First-principles data

SiCl3I* on Si/Ti-terminated Ti5Si3(0001) was studied in rev-vdW-DF2 (remark: the program warned about an electronic state), where its closest Cl(ads)–Ti(surf) contact equals 2.40 angstrom, its closest Si(ads)–Ti(surf) contact equals 2.74 angstrom, its closest I(ads)–Ti(surf) contact equals 2.89 angstrom, its maximum Cl–Si bond distance in the adsorbate equals 2.40 angstrom and its r(Si–I) within the adsorbate equals 2.62 angstrom.